MnFeNi6 in Cmmm by r²SCAN -> density of states within about 0.4 eV of the Fermi level 0.499 states/eV per atom, spin polarisation near the Fermi level -39.54 %, largest spin moment on one atom 3.556 μB
MnNi3Na3O8 in R-3m, rhombohedral by PBE+U -> formation energy -1.47 eV/atom